Simulation summary

Formula  Space group  Functional  Result
orthorhombic CsHgScTe3  Cmcm  r²SCAN  formation energy -1.05 eV atom⁻¹
trigonal NaPaKr2Cl6  P312  r2SCAN+rVV10  formation energy -1.75 eV atom⁻¹
LaRuBH  P4/nmm  GGA-PBEsol  electron-phonon resistivity at 300 K 144.4 μΩ-cm
orthorhombic LiPdH  Pmmm  r²SCAN  density ρ 6.42 g cm⁻³; formation energy ΔE_cp relative to the most competing phases 37 meV/atom; DOS at the Fermi level 0.13 per eV per atom